DFT results

Fe6SiV in P4/mmm | DFT (r2SCAN) | universal anisotropy index A^U: 1.3
Co2Fe in Cmcm | r²SCAN+SOC | MAE per unit volume: 0.42 MJ/m³ | magnetocrystalline anisotropy (MCA): 0.029 meV per magnetic atom | μ₀H_a: 0.45 T | magnetic hardness parameter κ: 0.31 | upper bound on (BH)_max: 667 kJ/m³